Calculated properties

Al2CuNi3(1 0 0) surface (space group Cmmm), d_slab = 6.9 Å by r²SCAN → density of states within about 0.2 eV of the Fermi energy 0.662 states/eV per atom
O4SnZr(0 0 1) surface (space group C2/c), d_slab = 7.6 Å by r2SCAN+rVV10 → ionisation energy 6.7 eV